Computed values

* monoclinic BeHgSiGeAs<sub>4</sub> (No. 3), 2 + 2 superlattice: DFT-r2SCAN hole eff. mass (directional harmonic avg.) 0.149 mₑ
* Cs2AuCuSe2 (C2/m): DFT-r2SCAN (remark: doubtful) hole eff. mass (directional harmonic avg.) 0.462 mₑ
* 3C-SiC (F-43m): DFT-r2SCAN hole eff. mass (directional harmonic avg.) 0.477 mₑ; vs experiment: hole mass 0.45 m_e (3C)
* Al2SeSBrCl (Pm), 2 + 2 superlattice: mTASK hole eff. mass (directional harmonic avg.) 1.333 mₑ, median optical transition energy 10.01 eV
* rhombohedral ordered Zn<sub>0.5</sub>Cd<sub>0.5</sub>CN<sub>2</sub> (No. 166), 1 + 1 superlattice: DFT-r2SCAN (remark: doubtful) hole eff. mass (directional harmonic avg.) 0.708 mₑ
* monoclinic ordered CaMgTa<sub>0.5</sub>Nb<sub>0.5</sub>N<sub>3</sub> (No. 5), 1 + 1 superlattice: DFT-r2SCAN hole eff. mass (directional harmonic avg.) 0.602 mₑ
* monoclinic ordered Hf<sub>0.5</sub>Zr<sub>0.5</sub>S<sub>0.5</sub>Se<sub>1.5</sub> (No. 6): OFR2 hole eff. mass (directional harmonic avg.) 0.420 mₑ, median optical transition energy 3.011 eV
* orthorhombic CsAuSe (No. 63): DFT-HSE06 hole eff. mass (directional harmonic avg.) 0.834 mₑ
* monoclinic MgZnPN<sub>3</sub> (No. 8), 1 + 1 superlattice: DFT-r2SCAN hole eff. mass (directional harmonic avg.) 1.029 mₑ
* wurtzite MgSe (No. 186): TASK hole eff. mass (directional harmonic avg.) 0.730 mₑ
* KNaNb2O6 (Pmma), 2 + 2 superlattice: DFT-r2SCAN (remark: doubtful) hole eff. mass (directional harmonic avg.) 1.529 mₑ
* monoclinic KSbSTe (No. 11): DFT-HSE06 (remark: doubtful) hole eff. mass (directional harmonic avg.) 0.739 mₑ
* orthorhombic ordered CsCuS<sub>0.5</sub>Se<sub>0.5</sub> (No. 38): DFT-HSE06 (remark: doubtful) hole eff. mass (directional harmonic avg.) 0.702 mₑ
* orthorhombic Rb<sub>2</sub>Pt<sub>3</sub>Se<sub>2</sub>S<sub>2</sub> (No. 65), 2 + 2 superlattice: DFT-r2SCAN hole eff. mass (directional harmonic avg.) 1.043 mₑ
* BeMgCdSSe2 (Pmm2), 1 + 1 superlattice: optPBE-vdW hole eff. mass (directional harmonic avg.) 0.475 mₑ
* tetragonal ordered Rb<sub>0.5</sub>K<sub>0.5</sub>BaP (No. 115), 1 + 1 superlattice: DFT-r2SCAN hole eff. mass (directional harmonic avg.) 1.272 mₑ
* Pb3SeSI2 (P2/m), 2 + 2 superlattice: DFT-PBEsol hole eff. mass (directional harmonic avg.) 0.403 mₑ
* monoclinic Mg<sub>2</sub>Cd<sub>2</sub>Hg<sub>2</sub>S<sub>4</sub>TeSe (No. 8), 1 + 1 superlattice: DFT-r2SCAN hole eff. mass (directional harmonic avg.) 0.327 mₑ
* rhombohedral ordered Cd<sub>0.5</sub>Hg<sub>0.5</sub>CN<sub>2</sub> (No. 166), 2 + 2 superlattice: r2SCAN+D3(BJ) hole eff. mass (directional harmonic avg.) 1.129 mₑ
* rhombohedral NaLiPbGeBr<sub>3</sub>Cl<sub>3</sub> (No. 146), 1 + 1 superlattice: rSCAN hole eff. mass (directional harmonic avg.) 1.763 mₑ
* monoclinic Ag<sub>2</sub>ScAlO<sub>4</sub> (No. 13), 2 + 2 superlattice: mBJ hole eff. mass (directional harmonic avg.) 1.712 mₑ
* trigonal GeInBiSe (No. 156): r2SCAN+D3(BJ) hole eff. mass (directional harmonic avg.) 0.216 mₑ
* triclinic Li<sub>3</sub>AgH<sub>4</sub>Se<sub>2</sub>S<sub>2</sub> (No. 1), 1 + 1 superlattice: optB88-vdW hole eff. mass (directional harmonic avg.) 0.864 mₑ
* rhombohedral CuCNSe (No. 160): DFT-PBEsol hole eff. mass (directional harmonic avg.) 0.466 mₑ, G<sub>VRH</sub> 15.25 GPa, modulus of elasticity (Hill average) 41.37 GPa, elastic stiffness constant C<sub>11</sub> 53.99 GPa, elastic stiffness constant C<sub>12</sub> 30.87 GPa, elastic stiffness constant C<sub>13</sub> 31.85 GPa
* orthorhombic ordered InBr<sub>0.5</sub>Cl<sub>0.5</sub> (No. 47), 3 + 3 superlattice: DFT-r2SCAN (remark: doubtful) hole eff. mass (directional harmonic avg.) 0.260 mₑ
* BiSbO4 (I41/a): WC hole eff. mass (directional harmonic avg.) 1.290 mₑ
* tetragonal Sc<sub>2</sub>SeSF<sub>2</sub> (No. 99), 1 + 1 superlattice: DFT-HSE06 hole eff. mass (directional harmonic avg.) 0.468 mₑ
* monoclinic USb<sub>2</sub>O<sub>6</sub> (No. 12): rVV10 hole eff. mass (directional harmonic avg.) 1.030 mₑ
* TiGeO4 (I41/a): DFT-PBEsol (remark: doubtful) hole eff. mass (directional harmonic avg.) 2.672 mₑ
* orthorhombic PtSnO (No. 29): DFT-PBEsol hole eff. mass (directional harmonic avg.) 1.100 mₑ
* orthorhombic ordered Rb<sub>0.5</sub>K<sub>0.5</sub>CuC<sub>2</sub> (No. 47), 2 + 2 superlattice: DFT-HSE06 hole eff. mass (directional harmonic avg.) 1.404 mₑ, median optical transition energy 7.119 eV
* monoclinic ordered CaMg<sub>2</sub>Se<sub>1.5</sub>S<sub>1.5</sub> (No. 10), 1 + 1 superlattice: DFT (LDA) hole eff. mass (directional harmonic avg.) 0.419 mₑ